Computed values

Crystal & Symmetry & System & Method & Result \\
\hline
PtHfSr₂O₆ & C2/m, monoclinic & +3% biaxial strain in the (001) plane, other dimensions held & DFT (r2SCAN) & static dielectric constant 25.8 \\
stannite-type InMn₂CuSe₄ & - & -1.5% biaxial strain in the (001) plane & DFT (r2SCAN) & largest local spin magnetic moment μ_spin 4.342 Bohr magnetons; strain-induced change in total energy 1.899 meV per atom; average in-plane stress (tensile positive) -0.830 GPa \\
Hf3TiC4 & P4/mmm & - & DFT (PBEsol) & C33 542.2 GPa; C44 170.6 GPa; polycrystalline Poisson's ratio ν (Hill average) 0.199; polycrystalline longitudinal sound velocity 6.678 km/s; polycrystalline transverse sound velocity 4.093 km/s; θD from elastic constants 592.5 K \\
Sn₂O₃ (tin sesquioxide) & C2/m, monoclinic & -2% biaxial strain in the (001) plane & evGW0@r2SCAN & calculated band gap 2.45 eV \\